Calculated properties

DFT (PBEsol) predicts that Sn<sub>3</sub>Se<sub>4</sub> in C2/m, no. 12 (under 4.5 GPa pressure) has a density of states within about 0.2 eV of the Fermi level of 0.339 states/eV per atom. DFT (PBEsol) predicts that Na<sub>4</sub>IrS<sub>4</sub> in C2/m, no. 12 (remark: not the ground state) has a density of states within about 0.2 eV of the Fermi level of 0.589 states/eV per atom, a spin polarisation near the Fermi level of -32.54 %, a shear modulus (Hill average) of 9.70 GPa, a Young's modulus (Hill average) of 25.91 GPa, a largest spin moment on one atom of 1.065 μB and a Poisson's ratio (Hill average) of 0.335. DFT-LDA gives NbSn<sub>2</sub>Se<sub>4</sub>Te<sub>2</sub> in P3m1, no. 156 a density of states within about 0.2 eV of the Fermi level of 0.455 states/eV per atom. r2SCAN+rVV10 gives Zr<sub>4</sub>CoNiGe<sub>2</sub>Si<sub>2</sub> in Cm, no. 8 a density of states within about 0.2 eV of the Fermi level of 0.536 states/eV per atom.